DFT results

MgAg<sub>2</sub>SiTe<sub>4</sub> (space group I-42m, tetragonal); AMSET without the carriers' screening of phonons (r2SCAN's bands fitted to HSE06's, with spin-orbit coupling); mobility of electrons at 600 K by AMSET 141 cm²/(V s); peak power factor with electrons at 600 K by AMSET 7.3 μW/(cm K²); Seebeck coefficient with 10¹⁹ electrons per cm³ at 600 K by AMSET -215 μV/K; peak figure of merit with electrons at 600 K for an assumed lattice 0.33; mobility of electrons at 600 K by AMSET along the second-best axis 144 cm²/(V s); rate at which polar phonons scatter electrons in the pure crystal at 600 K 48.0 per ps
Ag2TeS3 (space group Cc); AMSET without the carriers' screening of phonons (r2SCAN's bands fitted to HSE06's, with spin-orbit coupling); mobility of electrons at 600 K by AMSET 10 cm²/(V s); peak power factor with electrons at 600 K by AMSET 9.4 μW/(cm K²); Seebeck coefficient with 10¹⁹ electrons per cm³ at 600 K by AMSET -439 μV/K; peak figure of merit with electrons at 600 K for an assumed lattice 0.46; mobility of electrons at 600 K by AMSET along the second-best axis 12 cm²/(V s); rate at which polar phonons scatter electrons in the pure crystal at 600 K 173.1 per ps
CaHfN<sub>2</sub> (calcium hafnium nitride) (space group R-3m, rhombohedral); AMSET without the carriers' screening of phonons (r2SCAN's bands fitted to HSE06's, with spin-orbit coupling); mobility of electrons at 600 K by AMSET 48 cm²/(V s); peak power factor with electrons at 600 K by AMSET 12.8 μW/(cm K²); Seebeck coefficient with 10¹⁹ electrons per cm³ at 600 K by AMSET -310 μV/K; peak figure of merit with electrons at 600 K for an assumed lattice 0.50; mobility of electrons at 600 K by AMSET along the second-best axis 50 cm²/(V s); rate at which polar phonons scatter electrons in the pure crystal at 600 K 111.8 per ps
Al<sub>2</sub>Ag<sub>2</sub>Te<sub>3</sub>Se (space group C2, monoclinic); AMSET without the carriers' screening of phonons (r2SCAN's bands fitted to HSE06's, with spin-orbit coupling); mobility of electrons at 600 K by AMSET 189 cm²/(V s); peak power factor with electrons at 600 K by AMSET 6.0 μW/(cm K²); Seebeck coefficient with 10¹⁹ electrons per cm³ at 600 K by AMSET -171 μV/K; peak figure of merit with electrons at 600 K for an assumed lattice 0.29; mobility of electrons at 600 K by AMSET along the second-best axis 186 cm²/(V s); rate at which polar phonons scatter electrons in the pure crystal at 600 K 48.6 per ps